A sheet of Cl6Na2Zr in #148 (4L) was studied in LDA, where its ionization potential (IP) equals 8.15 eV.
Within LDA, a (110) slab of AuCu4 in #139 (thickness t = 5.8 Å) (remark: doubtful: it includes the strain energy of another functional's geometry) is found to have a γ_surf of 1.78 J/m². When Cu0.8Au0.2 (alloy) is measured, the mean surface energy is 1.16 J/m² (1123 K).
Within PBEsol, a (100) slab of Al2Ni2Sc in #129 (thickness t = 7.6 Å) is found to have a DOS within ~0.2 eV of EF of 0.541 states/eV per atom.
A (100) slab of ordered Sn0.5Ge0.5O2 in #47 (thickness t = 7.6 Å) was studied in r²SCAN, where its γ_surf equals 1.96 J/m².
A sheet of Mo2NbS10W2 was studied in PBEsol, where its lattice parameter a equals 3.184 Å, its unit cell dimension b equals 27.61 Å and its thickness between the outermost atoms equals 3.127 Å.
A (0001) film of AlCo2Ge2 (thickness: approx. 9 Å, indexing: ordered cell, substitution: Sn for outermost Ge) was studied in SCAN+rVV10 (remark: doubtful), where its work function equals 4.27 eV.
Within r2SCAN+rVV10, a sheet of Mg2CoBr6 in P-31m (2 layers) is found to have a ⟨dNN⟩ of 2.613 Å, a thickness between the outermost atoms of 9.205 Å and a mean interlayer d-spacing of 6.252 Å.
Within PBEsol, NbVMn2 in P4/mmm (remark: doubtful) is found to have a Fermi-surface average of vF of 3.898 10⁵ m/s.
Within vdW-DF3-opt2, the (110) surface of Ta2WAl in P4/mmm (9.4 Å film) (remark: doubtful: it includes the strain energy of another functional's geometry) is found to have a γ_surf of 2.36 J/m².
A (100) slab of CoYb3 in #62 (thickness t = 7.1 Å) was studied in HSE06, where its DOS within ~0.2 eV of EF equals 0.585 states/eV per atom.
A (100) slab of C3Nb2Ta in #129 (thickness t = 7.9 Å) was studied in r2SCAN+SOC, where its γ_surf equals 3.33 J/m².
Co4CuPt2 in #166 was studied in r²SCAN (remark: doubtful: it includes the strain energy of another functional's geometry), where its formation energy from the elements equals 0.05 eV atom⁻¹.